LiSnS3 (P4mm) | PBE | density of states within about 0.2 eV of the Fermi level: 0.339 states/eV per atom
TiSnTe4 (P2/m), in the TiPtTe4 lattice | rev-vdW-DF2 | density of states within about 0.2 eV of the Fermi level: 0.580 states/eV per atom
Rb3MnF6 (I4/mmm) | PBEsol | net magnetic moment: 0.40 μB per atom
Ta4NbVN6 (P-6), at 7.5 GPa | r2SCAN | change in volume: -2.305 %
cubic AlP, +2.25% equibiaxial strain in (001) | r2SCAN | lowest optical phonon at the zone centre (negative if imaginary): 422.8 cm⁻¹
GaAlNP (R3m) | TPSS (remark: doubtful: it includes the strain energy of another functional's geometry) | formation energy: -0.41 eV per atom
Zr2Ni (I4/mcm), 4.5 GPa | PBE | density of states within about 0.2 eV of the Fermi level: 0.980 states/eV per atom
Sn5Se2Te3 (R-3m), under uniaxial strain of -2.4% in the [0001] direction | r2SCAN | volume: 29.9 Å³ per atom
TaV3O8 (Cmmm), -0.8% equibiaxial strain in (100) | PBEsol | longest distance from Ta to its first shell of neighbours: 1.997 Å | strain normal to the (100) plane: 0.289 %
Co2GeSi (P21), +1% equibiaxial strain in (001) | PBEsol | volume: 11.4 Å³ per atom
PdAu2In3 (R3m), +1% equibiaxial strain in (0001) | PBE (remark: doubtful) | energy relative to the unstrained cell: 1.121 meV/atom
wurtzite BN, +1.6% equibiaxial strain in (10-10), other strain components zero | HSE06@PBE | calculated band gap: 6.55 eV [experimental value: unstrained BN (hexagonal, P63/mmc): band gap 5.9 eV (direct)]